Calculated properties

[r2SCAN+U] CaFeF5 (space group P21/c), at 300 K: cubic force at classical thermal amplitudes (% of harmonic) = 20, four-phonon percentage of the total scattering rate of heat-carrying phonons = 26, coherence contribution to lattice thermal conductivity in percent = 45